First-principles data

perovskite phase of KTaO3, (110) film at 0% biaxial strain, space group Pm-3m by r2SCAN+rVV10 (remark: not checked against measurements) => effective CN of Ta atoms 6, maximum displacement of tantalum atoms from their ideal sites 0.00 angstrom, maximum displacement of oxygen atoms from their ideal sites 0.00 angstrom